DFT results

Q: What does HSE06 give for the Zn–Cr complex (Zn_Si–Cr_i) in elemental silicon (lowest formation energy configuration for each q)?
A: The transition level above the valence band top at a hydrostatic volume change of -1.5% (0/-1) is 0.886 eV, the transition level above the valence band top at a hydrostatic volume change of +1.5% (0/-1) is 0.886 eV, the transition level above the valence band top at -2% biaxial strain in the (001) plane in the most favourable orientation (0/-1) is 0.872 eV, the transition level above the valence band top at +2% biaxial strain in the (001) plane in the most favourable orientation (0/-1) is 0.788 eV, the transition level above the valence band top at -1% strain under uniaxial stress along [110] in the most favourable orientation (0/-1) is 0.853 eV and the transition level above the valence band top at +1% strain under uniaxial stress along [110] in the most favourable orientation (0/-1) is 0.866 eV.